Calculated properties

Within rSCAN, a (10-10)-oriented Sc2InGaO6 surface [P-3m1, trigonal] (5.8 Å thick film) is found to have a valence band maximum below the vacuum level of 6.2 eV.
A slab cut parallel to the (001) plane of GdN (≈10-Å-thick layer) was studied in DFT (PBE), where its vacuum work function equals 2.6 eV.
wurtz-stannite Li2CdSnS4 was studied in DFT (PBE), where its average electron effective mass equals 0.27 m0.
Within DFT (r2SCAN), the neutral V_{Al} defect in YInAlN3 [P3m1, trigonal] (supercell size: 24 atoms, reference: pure elements) (remark: doubtful: it includes the strain energy of another functional's geometry) is found to have an E_f of 7.1 eV.
Within DFT (r2SCAN), a (10-11)-oriented BeF2 surface [P6222, hexagonal] (6.6 Å thick film) is found to have a ⟨dNN⟩ of 1.504 Å, a geometric slab thickness excluding atomic radii of 5.247 Å and a min. internuclear distance of 1.410 Å.
Within PBE+D3(BJ), the I_{Te} defect in CdI2-type TiTe2 (1 in every 18 substituted) is found to have a lattice constant a of 3.705 Å, a unit-cell parameter c of 6.406 Å, a ⟨d⟩ from the doped site to its 3 NNs of 2.797 Å and a ΔV/V (per-atom volumes) of 0.916 %.
HfZrN2 [P-6m2, hexagonal] was studied in PET-OMAD-S (machine-learned potential), where its B0 equals 235 GPa.
a (11-20)-oriented TaNbP2 surface [P-6m2, hexagonal] (8.2 Å thick film) was studied in DFT (PBEsol), where its surface formation energy equals 2.7 J m-2.